Computed values

When Nb2O5 (niobium(V) oxide) (P2_1) (treated as non-magnetic) is calculated with r²SCAN, the calculated electronic band gap is 2.64 eV. When Nb2O5 (phase not stated) is measured, the band gap is 3.49 eV (approximate).

We ran a learned potential, which relaxed it where DFT didn't on IrLiScSn (F-43m) and found that its volume after relaxation with a machine-learning potential only is 16.49 Å^3/atom, its formation energy of the structure optimised solely with a machine-learnt potential is -0.766 eV atom⁻¹ and its distance to the convex hull for the structure optimised solely with a machine-learnt potential is 1 meV atom⁻¹.

We ran GGA-PBEsol on Pd2SbSn (P-6m2) and found that its ρ_calc is 9.47 g/cm3 and its Fermi-level density of states is 0.43 per eV per atom.

We ran Boltzmann equation in r²SCAN on LuNbN2 (P63/mmc) and found that its r²SCAN-calculated mean κph at 300 K is 67.0 W/mK.

When Na2LiSb (P63/mmc) is calculated with r²SCAN with independent particles and r²SCAN's gap, where absorption reaches 1 per μm, the photon energy at which the absorption coefficient reaches 1 μm⁻¹ is 1.39 eV.

When BrF4ISb2 (Pm) is calculated with HSE, the calculated minimum direct band gap is 4.21 eV.

When BiHgK (P6_3/mmc) is calculated with HSE06 with spin-orbit coupling, the HSE06+SOC band gap is 0.73 eV and the topologically nontrivial band gap calculated with HSE06 is 0.73 eV.

We ran r²SCAN+rVV10 on NaI (sodium iodide) (F-43m) and found that its magnetization M is 0.00 μB per atom.